crystal & system & theory & remark & result \\
\hline
4-methylamino-3-penten-2-one adsorbed on bare Cu(111) & coverage 1.14 per nm², intact & vdW-DF2 & - & shortest bond from adsorbate O to surface Cu 2.29 Å \\
HCOOH adsorbed on bare Cu2O(111) & coverage 0.81 per nm², intact & r2SCAN+rVV10 & partly dissociated, with a bond stretched by over 18% & shortest bond from adsorbate O to surface Cu 1.85 Å; shortest bond from adsorbate H to surface O 1.26 Å; shortest hydrogen bond (O-H···O, from the adsorbate's H to the acceptor) 1.26 Å; largest change in O-H bond length on adsorption 0.186 Å; largest change in C-O bond length on adsorption -0.075 Å; largest change in C-H bond length on adsorption -0.001 Å \\